| formula | space group | theory | unscreened plasma energy of the conduction electrons [eV] | minimum unscreened plasma energy over polarizations [eV] | lowest-energy plasmon [eV] | negative of the ratio of the real to the imaginary part of the permittivity at 633 nm | α_s (opaque sample) [%] | visible light transmission (VLT) through a 10 nm film [%] |
|---|---|---|---|---|---|---|---|---|
| La2PdSn4 | Amm2 | r2SCAN meta-GGA | 3.61 | 2.52 | 12.59 | 0.05 | 47 | 27 |
| TaNb3Mo | Cm | r2SCAN meta-GGA | 6.53 | 5.92 | 10.58 | 0.16 | 31 | 19 |